Computed values

With r2SCAN+rVV10, we obtain for the etch step (*O)3SiF + HF(g) → (*O)2SiF2 + *OH (HF breaking the Si-O back bond, with a neighbouring group of the surface as the proton's relay) on amorphous SiO2 surface with 1.4 free OH/nm² (cleavage of the 1.63 Å bond of the Si initially coordinated by F at 1.58 Å and O at 1.63, 1.63 and 1.65 Å, cell area 1.45 nm²) (remark: one patch of a glass that a learned potential made; one site of one small amorphous model; other bonds change too; the surface is metastable, as it has a lower form) a d(Si–F) of the new bond in the product of 1.58 angstrom, a r(O–H) of the shorter new bond in the product of 0.96 angstrom and a length of the new O-H bond in the product, longer of two of 0.96 angstrom.